According to PET-OMat-S (machine-learned potential), ScLaS2 (space group No. 160) has a second-order elastic constant C44 of 62.40 GPa, a Poisson's ratio ν_H in the Hill approximation of 0.259, a polycrystalline longitudinal elastic wave velocity v_l of 5.581 km s⁻¹, a transverse sound velocity v_t of the polycrystalline aggregate of 3.181 km s⁻¹ and a θ_D from elastic constants of 377.7 K. According to DFT-PBEsol, Zn2RuGe (space group No. 194) has a volume of 15 Å³/atom. At the r2SCAN+D3(BJ)-ATM level, Ca2Sr2Rb3CsAs4 (space group No. 42) shows a mean electronic dielectric constant ε_∞ of 5.321 and an orientationally averaged refractive index in the long-wavelength limit of 2.307. According to DFT-r2SCAN, Al7PAs4Sb2 (space group No. 160) has a mass per unit volume of 3.723 g/cc, a mean nearest-neighbor separation of 2.470 Å, a unit cell dimension a of 4.093 Å and a mean bond length between the Al site and its 4 nearest neighbours of 2.511 Å. According to PET-MAD-S 1.6+D3(BJ) (machine-learned potential), ZnHgMg2S4 (space group No. 160) has a second-order elastic constant C44 of 16.46 GPa, a Poisson's ratio ν_H in the Hill approximation of 0.361, a polycrystalline longitudinal elastic wave velocity v_l of 4.634 km s⁻¹, a transverse sound velocity v_t of the polycrystalline aggregate of 2.161 km s⁻¹ and a θ_D from elastic constants of 257.1 K. At the PET-MAD-S 1.6 (machine-learned potential) level, SrCaMg4Si2Sn2 (space group No. 38) (on the lattice of SrCaMg4Ga2Sn2) shows a frequency of the lowest Γ-point optical mode (negative values denote imaginary frequencies) of 75.20 cm^-1. At the PET-OMat-S (machine-learned potential) level, Mn2CoZn (space group P4mm) (+0.75% biaxial strain in the (100) plane) (remark: without LO-TO splitting) shows a maximum zone-center phonon frequency (no LO-TO splitting) of 239 cm^-1. At the MACE-MPA-0 (machine-learned potential) level, Ba2SrZn2 (space group P-3m1) shows a G_VRH of 10.73 GPa, an aggregate Young's modulus Y (VRH) of 27.15 GPa, a second-order elastic constant C11 of 36.97 GPa, a second-order elastic constant C12 of 14.28 GPa, a second-order elastic constant C13 of 12.38 GPa and a second-order elastic constant C33 of 25.00 GPa. According to MACE-MPA-0 (machine-learned potential), Zn2AlBa (space group No. 225) has a volume of 24 Å³/atom. According to MS-PBEl, CuMn (space group No. 123) has a net magnetization of 0.0 μ_B/atom. According to DFT-PBEsol, HfBi2CdO6 (space group No. 146) has a frequency of the lowest Γ-point optical mode (negative values denote imaginary frequencies) of 78.07 cm^-1, a mean electronic dielectric constant ε_∞ of 6.013, an orientationally averaged refractive index in the long-wavelength limit of 2.452 and a signed birefringence (n_ε − n_ω) of -0.111. At the DFT-r2SCAN level, magnesium peroxide (MgO2) (space group No. 205) shows a G_VRH of 95.33 GPa, an aggregate Young's modulus Y (VRH) of 235.0 GPa, a second-order elastic constant C11 of 275.2 GPa, a second-order elastic constant C12 of 82.13 GPa, a second-order elastic constant C44 of 94.54 GPa and a Poisson's ratio ν_H in the Hill approximation of 0.233.